Simulation summary

r2SCAN predicts that ZnGeWO₆ in P312, no. 149 has a r2SCAN high-frequency relative permittivity of 4.95.
r2SCAN predicts that BaYAgSeS₂ in P2₁/m, no. 11 has a r2SCAN high-frequency relative permittivity of 5.90.
r2SCAN gives tetragonal tungsten trioxide in P4/ncc, no. 130 a r2SCAN high-frequency relative permittivity of 5.89. Experimentally, WO3 (P21/c) has an electronic permittivity of 5 (300 K).
r2SCAN gives Ca₂ThBrF₅ in R-3m, no. 166 a r2SCAN high-frequency relative permittivity of 5.45.
r2SCAN gives ZnBe₃Se₄ in Cm, no. 8 a r2SCAN high-frequency relative permittivity of 5.78.